θ-Al2Cu, dilute solid solution of titanium by r²SCAN (remark: it replaces Al) => enthalpy of solution at saturation 1.33 eV, volume change 0.9 Å³ per solute atom
A15 Mo3Ge in Pm-3n, dilute solid solution of phosphorus by r²SCAN (remark: it replaces Ge) => enthalpy of solution at saturation 0.74 eV, volume change -3.0 Å³ per solute atom